First-principles data

compound; space group; method; V/N [Å^3/atom]
Ta3Br8; P-3m1; PBE+D3(BJ); 25